Simulation summary

When S replacing P in cubic indium phosphide (F-43m) (minimum-energy configuration at every charge state) is calculated with DD-r²SCAN, the relaxation volume in charge state +1 with the Fermi level at the valence band maximum is 2.5 Å^3, the V_rel (q = +1, EF = CBM) is 16.6 Å^3, the dΔE_f/dε for (001) in-plane biaxial strain (positive in tension), q = +1, εF = 0 at the VBM is -10 meV/% and the strain coefficient of the formation energy for uniaxial stress along [110], tension positive, charge state q = +1, EF = VBM is -5 meV/%.

When Al on Zn's site next to N on O's site in wurtzite ZnO (P63mc) (in its lowest form at each charge) is calculated with r2SCAN meta-GGA (remark: not checked against measurements), the relaxation volume ΔV_rel of the 0 charge state is -3.2 Å^3, the dE_f/dε for biaxial strain in the (001) plane, tension positive, q = 0 is 32 meV/%, the strain derivative of the defect formation energy for uniaxial stress along [100] (tensile strain positive), charge state 0, minimum over defect orientations is 8 meV/% and the rate of change of the formation energy with uniaxial-stress tensile strain along [100], q = 0, highest value over orientations is 9 meV/%.

We ran HSE06 hybrid DFT on Sn replacing Zn in zinc blende ZnS (minimum-energy configuration at every charge state) (remark: not checked against measurements) and found that its relaxation volume ΔV_rel of the 0 charge state is 22.2 Å^3, its dE_f/dε for biaxial strain in the (001) plane, tension positive, q = 0 is -86 meV/% and its ∂E_form/∂ε for [110] uniaxial loading with free lateral relaxation, tensile strain positive, charge 0 is -44 meV/%.

When In on Ga's site next to interstitial H in wurtzite GaN (P63mc) (in its lowest form at each charge) is calculated with r2SCAN meta-GGA (remark: not checked against measurements), the relaxation volume in charge state +1 with the Fermi level at the valence band maximum is 11.0 Å^3, the V_rel (q = +1, EF = CBM) is 16.7 Å^3, the dΔE_f/dε for (001) in-plane biaxial strain (positive in tension), q = +1, εF = 0 at the VBM is -221 meV/%, the dE_f/dε for uniaxial stress ∥ [100] (ε > 0 in tension, q = +1, EF = E_VBM, min. over orientations) is -105 meV/% and the max ∂E_form/∂ε for [100] uniaxial stress, tension positive, maximum taken over orientations, charge state q = +1, εF = VBM is -59 meV/%.

When C replacing O adjacent to Ta replacing Hf in polar orthorhombic hafnia (Pca2_1) (minimum-energy configuration at every charge state) is calculated with DD-r²SCAN (remark: not checked against measurements), the relaxation volume in charge state -1 with the Fermi level at the valence band maximum is 3.3 Å^3, the V_rel (q = -1, EF = CBM) is 1.5 Å^3, the dΔE_f/dε for (001) in-plane biaxial strain (positive in tension), q = -1, εF = 0 at the VBM is -42 meV/% and the strain coefficient of the formation energy for uniaxial stress along [100], tension positive, charge state q = -1, EF = VBM is -1 meV/%.

When N replacing O adjacent to an O vacancy in theta-aluminum oxide (at the energy minimum of the migration path) is calculated with r2SCAN meta-GGA (remark: a rival form or path lies close; not checked against measurements), the relaxation volume in charge state -1 with the Fermi level at the valence band maximum is 1.7 Å^3 and the V_rel (q = -1, EF = CBM) is -5.5 Å^3.

We ran r2SCAN meta-GGA on B replacing Si adjacent to Mg replacing Si in 4H-silicon carbide (minimum-energy configuration at every charge state) (remark: the spin is unsure; not checked against measurements) and found that its relaxation volume ΔV_rel of the 0 charge state is 0.8 Å^3, its dE_f/dε for biaxial strain in the (001) plane, tension positive, q = 0 is -29 meV/%, its strain derivative of the defect formation energy for uniaxial stress along [100] (tensile strain positive), charge state 0, minimum over defect orientations is -25 meV/% and its rate of change of the formation energy with uniaxial-stress tensile strain along [100], q = 0, highest value over orientations is 9 meV/%.

We ran DD-r²SCAN on Bi on a lattice site adjacent to the N interstitial in silicon-I (minimum-energy configuration at every charge state) and found that its relaxation volume ΔV_rel of the 0 charge state is 23.0 Å^3, its lowest (most negative or least positive) strain derivative of the formation energy among defect orientations, (001) biaxial tension, q = 0 is -210 meV/%, its largest (most positive or least negative) strain derivative of the formation energy among defect orientations, (001) biaxial tension, q = 0 is -121 meV/%, its strain derivative of the defect formation energy for uniaxial stress along [110] (tensile strain positive), charge state 0, minimum over defect orientations is -142 meV/% and its rate of change of the formation energy with uniaxial-stress tensile strain along [110], q = 0, highest value over orientations is -27 meV/%.

When Ge on Sn's site next to a vacancy of Sn in rutile SnO2 (P42/mnm) (in the lowest form on its migration path) is calculated with DFT (PBEsol) (remark: depends on the cell's size; a rival form or path lies close; not checked against measurements), the relaxation volume in charge state -4 with the Fermi level at the valence band maximum is 1.9 Å^3 and the V_rel (q = -4, EF = CBM) is -32.5 Å^3.

When N on O's site next to S on O's site in α-quartz SiO2 (P3221) (in its lowest form at each charge) is calculated with DD-r²SCAN (remark: not checked against measurements), the relaxation volume in charge state -1 with the Fermi level at the valence band maximum is 25.7 Å^3, the V_rel (q = -1, EF = CBM) is 5.0 Å^3, the dΔE_f/dε for (001) in-plane biaxial strain (positive in tension), q = -1, εF = 0 at the VBM is -119 meV/%, the dE_f/dε for uniaxial stress ∥ [100] (ε > 0 in tension, q = -1, EF = E_VBM, min. over orientations) is -77 meV/% and the max ∂E_form/∂ε for [100] uniaxial stress, tension positive, maximum taken over orientations, charge state q = -1, εF = VBM is -29 meV/%.

When helium trapped by the hafnium vacancy in hafnium nitride (HfN) (Fm-3m) (He in 6-fold N coordination) is calculated with r2SCAN meta-GGA (remark: rough, from a coarse k-mesh), the trace of the relaxation volume tensor is -1.5 Å^3.

We ran HSE06 hybrid DFT on the As interstitial in rhombohedral LAO (R-3c) (at the energy minimum of the migration path) (remark: rough, as the host's stress is far from linear; not checked against measurements) and found that its relaxation volume in charge state +3 with the Fermi level at the valence band maximum is 25.9 Å^3 and its V_rel (q = +3, EF = CBM) is 21.5 Å^3.

We ran DD-r²SCAN on a F self-interstitial adjacent to a F self-interstitial in cubic calcium fluoride (minimum-energy configuration at every charge state) (remark: the spin is unsure; not checked against measurements) and found that its relaxation volume in charge state +1 with the Fermi level at the valence band maximum is 17.8 Å^3 and its V_rel (q = +1, EF = CBM) is 29.2 Å^3.

When La on Al's site next to a vacancy of Al in zinc-blende AlAs (F-43m) (in the lowest form on its migration path) is calculated with r2SCAN meta-GGA (remark: not checked against measurements), the relaxation volume in charge state -3 with the Fermi level at the valence band maximum is 11.6 Å^3 and the V_rel (q = -3, EF = CBM) is 21.0 Å^3.

When La replacing Zr adjacent to Ta replacing Zr in monoclinic zirconium dioxide (minimum-energy configuration at every charge state) is calculated with r2SCAN meta-GGA (remark: not checked against measurements), the relaxation volume ΔV_rel of the 0 charge state is 8.8 Å^3, the dE_f/dε for biaxial strain in the (001) plane, tension positive, q = 0 is -156 meV/% and the ∂E_form/∂ε for [100] uniaxial loading with free lateral relaxation, tensile strain positive, charge 0 is -49 meV/%.

When diffusion of interstitial Ar in tungsten mononitride (WN) (Pm-3m) (at the highest saddle point of the 3D migration path, Ar with 6 N and 5 W neighbors and host N off-site, while at the energy minimum Ar displaces one N and sits on its site) is calculated with r2SCAN meta-GGA (remark: rough, from a coarse k-mesh), the trace of the relaxation volume tensor is 13.8 Å^3.

We ran HSE06 hybrid DFT on Na replacing Cd adjacent to a Cd vacancy in zinc blende cadmium telluride (F-43m) (minimum-energy configuration at every charge state) (remark: not checked against measurements) and found that its relaxation volume in charge state -1 with the Fermi level at the valence band maximum is -15.6 Å^3, its V_rel (q = -1, EF = CBM) is -29.4 Å^3, its lowest (most negative or least positive) strain derivative of the formation energy among defect orientations, (001) biaxial tension, charge state -1, Fermi level at the valence band maximum is -6 meV/%, its (dE_f/dε_∥)_max over orientations, (001) biaxial strain, tension positive, q = -1, EF = E_VBM is 94 meV/%, its dE_f/dε for uniaxial stress ∥ [110] (ε > 0 in tension, q = -1, EF = E_VBM, min. over orientations) is -4 meV/% and its max ∂E_form/∂ε for [110] uniaxial stress, tension positive, maximum taken over orientations, charge state q = -1, εF = VBM is 78 meV/%.

We ran HSE06 hybrid DFT on the Ti interstitial in quartz-type germania (at the energy minimum of the migration path) (remark: not checked against measurements) and found that its relaxation volume in charge state +2 with the Fermi level at the valence band maximum is 16.3 Å^3 and its V_rel (q = +2, EF = CBM) is 34.2 Å^3.

When I migration by the interstitial mechanism in TiSi (Pnma) (at rest I takes a site of Si and pushes that atom out, at the highest saddle for diffusion in three dimensions, I next to 3 Si and 4 Ti, host Ti displaced off the lattice sites) is calculated with r2SCAN meta-GGA (remark: rough, from a coarse k-mesh), the trace of the relaxation volume tensor is 38.4 Å^3.

When the B interstitial in ditantalum nitride (Ta2N) (P-31m) (another low-energy site, B coordinated by 6 Ta and 1 N, host N displaced off its lattice sites, 2.09 Å from the nearest ideal Ta site) is calculated with r2SCAN meta-GGA (remark: rough, from a coarse k-mesh), the trace of the relaxation volume tensor is 5.8 Å^3.

We ran DD-r²SCAN on S on a lattice site adjacent to the O interstitial in diamond-cubic germanium (Fd-3m) (minimum-energy configuration at every charge state) and found that its relaxation volume ΔV_rel of the 0 charge state is 15.8 Å^3, its lowest (most negative or least positive) strain derivative of the formation energy among defect orientations, (001) biaxial tension, q = 0 is -103 meV/%, its largest (most positive or least negative) strain derivative of the formation energy among defect orientations, (001) biaxial tension, q = 0 is -86 meV/%, its strain derivative of the defect formation energy for uniaxial stress along [110] (tensile strain positive), charge state 0, minimum over defect orientations is -142 meV/% and its rate of change of the formation energy with uniaxial-stress tensile strain along [110], q = 0, highest value over orientations is 41 meV/%.

When N trapped at a vacancy of B in HfB2 (P6/mmm) (N next to 2 B) is calculated with r2SCAN meta-GGA (remark: rough, from a coarse k-mesh), the trace of the relaxation volume tensor is 0.8 Å^3.

We ran HSE06 hybrid DFT on Zn replacing Ga adjacent to an O vacancy in monoclinic gallium(III) oxide (minimum-energy configuration at every charge state) (remark: not checked against measurements) and found that its relaxation volume in charge state -1 with the Fermi level at the valence band maximum is 0.2 Å^3, its V_rel (q = -1, EF = CBM) is -7.2 Å^3, its dΔE_f/dε for (001) in-plane biaxial strain (positive in tension), q = -1, εF = 0 at the VBM is 43 meV/% and its strain coefficient of the formation energy for uniaxial stress along [100], tension positive, charge state q = -1, EF = VBM is -43 meV/%.

When Mg replacing In adjacent to Mg replacing In in bixbyite indium(III) oxide (minimum-energy configuration at every charge state) is calculated with HSE06 hybrid DFT (remark: the pair may not be bound; not checked against measurements), the relaxation volume in charge state -2 with the Fermi level at the valence band maximum is -6.2 Å^3, the V_rel (q = -2, EF = CBM) is -18.1 Å^3, the lowest (most negative or least positive) strain derivative of the formation energy among defect orientations, (001) biaxial tension, charge state -2, Fermi level at the valence band maximum is 65 meV/%, the (dE_f/dε_∥)_max over orientations, (001) biaxial strain, tension positive, q = -2, EF = E_VBM is 70 meV/%, the dE_f/dε for uniaxial stress ∥ [110] (ε > 0 in tension, q = -2, EF = E_VBM, min. over orientations) is 17 meV/% and the max ∂E_form/∂ε for [110] uniaxial stress, tension positive, maximum taken over orientations, charge state q = -2, εF = VBM is 29 meV/%.

When Li replacing Zn in zinc blende ZnSe (F-43m) (minimum-energy configuration at every charge state) is calculated with r2SCAN meta-GGA (remark: not checked against measurements), the relaxation volume in charge state -1 with the Fermi level at the valence band maximum is -1.1 Å^3, the V_rel (q = -1, EF = CBM) is -11.6 Å^3, the dΔE_f/dε for (001) in-plane biaxial strain (positive in tension), q = -1, εF = 0 at the VBM is 4 meV/% and the strain coefficient of the formation energy for uniaxial stress along [110], tension positive, charge state q = -1, EF = VBM is 2 meV/%.

When F replacing O adjacent to Ta replacing Hf in HZO (HfZrO4) (Pc) (chemically ordered alloy, most stable configuration at every charge state) is calculated with DD-r²SCAN (remark: the pair may not be bound; not checked against measurements), the relaxation volume in charge state +1 with the Fermi level at the valence band maximum is -1.0 Å^3 and the V_rel (q = +1, EF = CBM) is 1.2 Å^3.

We ran HSE06 hybrid DFT on S replacing N adjacent to a N vacancy in boron nitride (BN) (F-43m) (at the energy minimum of the migration path) (remark: the pair may not be bound; not checked against measurements) and found that its relaxation volume in charge state +2 with the Fermi level at the valence band maximum is 8.4 Å^3 and its V_rel (q = +2, EF = CBM) is 9.4 Å^3.

When the P interstitial in tantalum nitride (TaN) (P-62m) (most stable site, P takes a site of N and pushes that atom out, P next to 5 N and 5 Ta, host N displaced off the lattice sites) is calculated with r2SCAN meta-GGA (remark: rough, from a coarse k-mesh), the trace of the relaxation volume tensor is 17.1 Å^3.